{"compound": "the reaction Mo(CH2CHCH2)* + O* → Mo* + CH2CH(CH2)O* on Mo(111)", "method": "RPBE//rev-vdW-DF2", "remark": "this method puts whole depositions too far uphill", "reaction energy E_rxn, non-interacting separate adsorbates [eV]": 1.47}
{"compound": "amorphous Ta2O5 with 4.7 OH per nm²", "system": "reaction O-H* + Zr(NMe2)4 → O-Zr(NMe2)3* + HNMe2 (first ligand exchange), 1.27 nm² cell", "method": "rev-vdW-DF2//r2SCAN+rVV10", "remark": "not checked against measurements; one patch of a glass that a learned potential made; other bonds change too", "reaction energy from separated reactants to separated products [eV]": -1.56, "energy of desorption of the gaseous product [eV]": 0.35}
{"compound": "the reaction COH* → CO* + H* on Ni/Si-terminated NiSi(010) (axes b < a < c)", "method": "rev-vdW-DF2", "remark": "not checked against measurements", "reaction energy E_rxn, non-interacting separate adsorbates [eV]": -0.73}
{"compound": "bare Ru(0001) surface", "system": "reaction Hf(NEtMe)4 → Hf(NEtMe)3* + NEtMe* (Hf(NEtMe)4 = tetrakis(ethylmethylamido)hafnium) at a full inhibitor layer of acetylacetone (enol) (bound by Hacac → C5H7O2* + ½ H2; 2.5 per nm²), less one molecule per cell,, simulation cell cross-section 1.57 nm²", "method": "rev-vdW-DF2//r2SCAN+rVV10", "remark": "not checked against measurements; other bonds change too", "ΔE, separated reactants → adsorbed products [eV]": -0.29}